Calculated properties

Within r2SCAN, a neutral La vacancy (next to 3 As, 3 Ge and 8 La) in La10Ge3As3 (P31m) (48-atom cell) is found to have a mean outward NN displacement Δr around the defect of -0.067 Å and a maximum atomic displacement in the host lattice of 0.312 Å. Within r2SCAN, a neutral Ta-on-Ru antisite (Ta(Ru)) in TaRu₃B (Pm3̄m) (35-atom cell) is found to have a mean outward NN displacement Δr around the defect of 0.065 Å and a maximum atomic displacement in the host lattice of 0.065 Å. A neutral Pd-on-Ni antisite (Pd(Ni)) (site 5 of 5) in PtPd₂Ni₅ (Pmm2) (32-atom cell) was studied in r2SCAN, where its mean outward NN displacement Δr around the defect equals 0.047 Å and its maximum atomic displacement in the host lattice equals 0.081 Å. A neutral Al-on-Mg antisite (site 2 of 2) in Mg3Ag12Al (P4/mmm) (32-atom cell) was studied in r2SCAN, where its mean outward NN displacement Δr around the defect equals -0.028 Å and its maximum atomic displacement in the host lattice equals 0.079 Å. Within r2SCAN, a neutral B vacancy in NaSr3Be3B3O9F4 (R3m) (46-atom cell) is found to have a mean outward NN displacement Δr around the defect of -0.043 Å and a maximum atomic displacement in the host lattice of 0.316 Å. Within r2SCAN, a neutral missing Nb atom (v(Nb)) (site 5 of 6) in Nb₃Se₅ (P1) (48-atom cell) is found to have a mean outward NN displacement Δr around the defect of 0.005 Å and a maximum atomic displacement in the host lattice of 0.167 Å. Within r2SCAN, a neutral Ta vacancy (site 3 of 4) in Ta4NbV3C4 (P3m1) (48-atom cell) is found to have a mean outward NN displacement Δr around the defect of 0.049 Å and a maximum atomic displacement in the host lattice of 0.092 Å. Within r2SCAN, a neutral missing S atom (v(S)) (site 1 of 2) in Zn₆S₅Se (P31m) (36-atom cell) is found to have a mean outward NN displacement Δr around the defect of -0.221 Å and a maximum atomic displacement in the host lattice of 0.547 Å. A neutral Ru-on-Ga antisite (Ru(Ga)) in MnRuNiGa (F4̄3m) (32-atom cell) was studied in r2SCAN, where its mean outward NN displacement Δr around the defect equals -0.006 Å and its maximum atomic displacement in the host lattice equals 0.028 Å. A neutral Ge-on-Si antisite (Ge(Si)) (next to 2 Ge and 2 Si) in ordered Sn₀.₁₂₅Ge₀.₁₂₅Si₀.₇₅ (Amm2) (64-atom cell) was studied in r2SCAN, where its mean outward NN displacement Δr around the defect equals 0.038 Å and its maximum atomic displacement in the host lattice equals 0.038 Å. A neutral missing Pb atom (v(Pb)) in PbRu₂ZrO₆ (R3) (40-atom cell) was studied in r2SCAN, where its mean outward NN displacement Δr around the defect equals -0.071 Å and its maximum atomic displacement in the host lattice equals 0.113 Å. Within r2SCAN, a neutral missing Ni atom (v(Ni)) (site 2 of 2) in CoNi₂CuAl₄ (P4mm) (32-atom cell) is found to have a mean outward NN displacement Δr around the defect of -0.056 Å and a maximum atomic displacement in the host lattice of 0.056 Å.